formula, space group, system, functional, remark, result
SrCu2Sb2, P4/nmm, -, optB86b-vdW, -, density of states N(E) averaged over approximately E_F ± 0.2 eV 0.326 states/eV per atom
orthorhombic NiGe, Pnma, "(100) surface, 5.3 Å film", LDA, -, density of states N(E) averaged over approximately E_F ± 0.2 eV 0.659 states/eV per atom
RhCo, C2/m, "(100) surface plane, thickness t = 4.2 Å", PBEsol, -, density of states N(E) averaged over approximately E_F ± 0.2 eV 1.145 states/eV per atom; degree of spin polarisation around E_F -26.68 %; max. atomic spin moment m_s 1.991 μB
RuAl, -, "(110) slab, ~12 Å thick", LDA, -, density of states N(E) averaged over approximately E_F ± 0.2 eV 0.889 states/eV per atom
PtPdSi, F-43m, "(110) surface, 8.1 Å film", PBEsol, -, density of states N(E) averaged over approximately E_F ± 0.2 eV 0.465 states/eV per atom
Co2CSe, Pmn2_1, "(100) surface plane, thickness t = 8.3 Å", SCAN, -, density of states N(E) averaged over approximately E_F ± 0.2 eV 0.438 states/eV per atom
CrSi2-type TaGe2, -, "(0001) surface plane, thickness t = 11.2 Å", AM05, -, density of states N(E) averaged over approximately E_F ± 0.2 eV 0.702 states/eV per atom
TiSe, P6_3/mmc, -, rev-vdW-DF2, -, density of states N(E) averaged over approximately E_F ± 0.2 eV 0.584 states/eV per atom; ⟨v_F⟩ 2.653 10⁵ m/s
RhCuAl4, I422, "(100) surface plane, thickness t = 6.0 Å", PBE, -, density of states N(E) averaged over approximately E_F ± 0.2 eV 0.636 states/eV per atom
CoAg, -, "(11-20) film, about 8 Å thick", PBEsol, -, density of states N(E) averaged over approximately E_F ± 0.2 eV 1.063 states/eV per atom; degree of spin polarisation around E_F -67.48 %; max. atomic spin moment m_s 1.777 μB
Co3Al8, C2/m, "(100) surface plane, thickness t = 8.1 Å", r2SCAN, -, density of states N(E) averaged over approximately E_F ± 0.2 eV 0.397 states/eV per atom
TaW, -, "(100) film, about 11 Å thick, with Ti for the outermost Ta", PBE, -, density of states N(E) averaged over approximately E_F ± 0.2 eV 1.073 states/eV per atom
TaNbC2, P-6m2, "(11-20) surface, 5.5 Å film", RPBE, doubtful, density of states N(E) averaged over approximately E_F ± 0.2 eV 0.251 states/eV per atom
NbMoSi4, Cmmm, "(100) surface plane, thickness t = 4.6 Å", PBE, -, density of states N(E) averaged over approximately E_F ± 0.2 eV 0.680 states/eV per atom
W2Mo5, C2/m, "(001) surface plane, thickness t = 15.7 Å", PBE, -, density of states N(E) averaged over approximately E_F ± 0.2 eV 0.721 states/eV per atom
C54 TiSi2, -, -, PBE+rVV10L, -, density of states N(E) averaged over approximately E_F ± 0.2 eV 0.372 states/eV per atom
WMoC, I-4m2, -, r2SCAN, -, density of states N(E) averaged over approximately E_F ± 0.2 eV 0.391 states/eV per atom
Ti2NBr, P-6m2, "(11-20) surface plane, thickness t = 6.2 Å", PBE, -, density of states N(E) averaged over approximately E_F ± 0.2 eV 0.932 states/eV per atom
HfIr3, -, "(111) slab, about 9 Å thick, with vanadium in place of the outermost hafnium", LDA, -, density of states N(E) averaged over approximately E_F ± 0.2 eV 1.142 states/eV per atom
C49 HfSi2, Cmcm, "(110) surface plane, thickness t = 10.7 Å", PBE, -, density of states N(E) averaged over approximately E_F ± 0.2 eV 0.383 states/eV per atom
NbRu2Al, Fm-3m, "(110) surface, 8.7 Å film", rev-vdW-DF2, -, density of states N(E) averaged over approximately E_F ± 0.2 eV 0.586 states/eV per atom
TiTaC, P3m1, "(11-20) surface plane, thickness t = 7.6 Å", optB88-vdW, -, density of states N(E) averaged over approximately E_F ± 0.2 eV 0.763 states/eV per atom
MnPtSb, F-43m, "(110) surface plane, thickness t = 4.4 Å", PBEsol, -, density of states N(E) averaged over approximately E_F ± 0.2 eV 0.718 states/eV per atom; degree of spin polarisation around E_F 40.88 %; max. atomic spin moment m_s 4.295 μB
Co3Pd, Imm2, "(100) surface plane, thickness t = 5.1 Å", PBE, -, density of states N(E) averaged over approximately E_F ± 0.2 eV 1.214 states/eV per atom; degree of spin polarisation around E_F -74.19 %; max. atomic spin moment m_s 1.970 μB
FeTi2S4, C2/m, "(001) surface plane, thickness t = 5.0 Å", PBE, doubtful, density of states N(E) averaged over approximately E_F ± 0.2 eV 0.745 states/eV per atom
Ta2Si, I4/mcm, "(101) surface, 7.9 Å film", r2SCAN, -, density of states N(E) averaged over approximately E_F ± 0.2 eV 0.730 states/eV per atom
Sc2AlAs3, Immm, "(001) surface plane, thickness t = 5.7 Å", PBE, -, density of states N(E) averaged over approximately E_F ± 0.2 eV 0.530 states/eV per atom
NbW2, I4/mmm, -, PBE, -, density of states N(E) averaged over approximately E_F ± 0.2 eV 0.395 states/eV per atom; ⟨v_F⟩ 7.975 10⁵ m/s
Ag3Au, -, "(111) slab, ~7 Å thick", PBEsol, -, density of states N(E) averaged over approximately E_F ± 0.2 eV 0.499 states/eV per atom
CaPd2Si2, I4/mmm, "(100) surface plane, thickness t = 8.3 Å", PBEsol, doubtful, density of states N(E) averaged over approximately E_F ± 0.2 eV 0.599 states/eV per atom
AgCuSn, -, "(001) film, about 13 Å thick, with Pd for the outermost Sn", PBEsol, doubtful, density of states N(E) averaged over approximately E_F ± 0.2 eV 0.277 states/eV per atom
B20 ReSi, -, "(001) surface plane, thickness t = 9.5 Å", r²SCAN+rVV10, -, density of states N(E) averaged over approximately E_F ± 0.2 eV 0.528 states/eV per atom